Calculated properties

Compound; Space group; Case; Functional; Remark; Atomic volume [Å³ per atom]
Ta5Al; Cmmm, No. 65; -; PBEsol; -; 17.3
LiCO3; R-3c, No. 167; -; SevenNet-0 (machine-learned potential); -; 10.7
Li2SiS3; Cmc21; at 8 GPa; r²SCAN+D3(BJ); -; 16.6
RbCdBiF6; P312; -; PBEsol; -; 20.7
Pd2CuSn4; R-3m, No. 166; pressure: 3 GPa; BEEF-vdW; -; 21.4
ZrCo2In; Immm; -; HISS; doubtful; 16.7
PbCdS2; R-3m; -; WC; -; 22.9
Hf3NbN4; P-6m2, No. 187; -; r²SCAN+SOC; -; 11.3